1. Hf$_4$PtSi$_5$ [C2/m, monoclinic]: r2SCAN mass density 10.72 g/cm^3, energy relative to competing phases 46 meV atom⁻¹, D(E$_F$) 0.28 per eV per atom
2. Nb8Ge [Fmmm]: r2SCAN mass density 8.51 g/cm^3, energy relative to competing phases 95 meV atom⁻¹, E$_{coh}$ 6.22 eV/atom, D(E$_F$) 0.83 per eV per atom
3. MnAlO$_3$ [P-1, triclinic]: r2SCAN+U mass density 4.58 g/cm^3, energy relative to competing phases 45 meV atom⁻¹
4. YOsAl [Imma, orthorhombic]: r2SCAN mass density 9.24 g/cm^3, energy relative to competing phases 54 meV atom⁻¹, E$_{coh}$ 5.78 eV/atom, D(E$_F$) 0.86 per eV per atom
5. ZnAl2GeN4 [Pmn21]: r2SCAN mass density 4.73 g/cm^3, E$_{coh}$ 4.95 eV/atom
6. Mn$_2$Co$_3$ [R-3m, rhombohedral]: r2SCAN mass density 7.92 g/cm^3, energy relative to competing phases 134 meV atom⁻¹, E$_{coh}$ 4.16 eV/atom, D(E$_F$) 0.56 per eV per atom
7. FeCr$_3$Te$_6$ [P-31c, trigonal]: r2SCAN mass density 6.46 g/cm^3, energy relative to competing phases 17 meV atom⁻¹, E$_{coh}$ 3.23 eV/atom, D(E$_F$) 0.33 per eV per atom
8. Zr3N [P6322]: r2SCAN mass density 6.52 g/cm^3, E$_{coh}$ 6.50 eV/atom, D(E$_F$) 0.386 per eV per atom
9. BiSnF$_5$ [Pc, monoclinic], non-spin-polarized: r2SCAN+rVV10 mass density 6.62 g/cm^3, E$_{coh}$ 4.03 eV/atom
10. Y$_4$CoSi$_2$ [P-6, hexagonal]: r2SCAN mass density 4.81 g/cm^3, energy relative to competing phases 33 meV atom⁻¹, E$_{coh}$ 4.96 eV/atom, D(E$_F$) 0.66 per eV per atom
11. ruthenium(VI) oxide [Cmc2$_1$, orthorhombic]: r2SCAN+rVV10 mass density 5.35 g/cm^3, E$_{coh}$ 4.64 eV/atom
12. YAu$_2$InSe$_5$ [P1, triclinic]: r2SCAN+rVV10 mass density 6.85 g/cm^3, energy relative to competing phases 111 meV atom⁻¹, E$_{coh}$ 3.85 eV/atom
13. Ca3Ag4Si3 [Cmcm]: r2SCAN mass density 4.89 g/cm^3, energy relative to competing phases 95 meV atom⁻¹, E$_{coh}$ 3.48 eV/atom, D(E$_F$) 0.41 per eV per atom
14. AlSbSiO6 [P3]: r2SCAN+rVV10 mass density 4.38 g/cm^3, energy relative to competing phases 76 meV atom⁻¹, E$_{coh}$ 5.69 eV/atom
15. MnFe2 [Cmcm]: r2SCAN mass density 7.05 g/cm^3, energy relative to competing phases 161 meV atom⁻¹, E$_{coh}$ 4.03 eV/atom, D(E$_F$) 0.61 per eV per atom
16. AlPO4 [P-1]: r2SCAN mass density 2.64 g/cm^3, energy relative to competing phases 184 meV atom⁻¹, E$_{coh}$ 5.73 eV/atom [measured: AlPO4 (hexagonal, P3121): density = 2.59 g/cm³ (298 K)]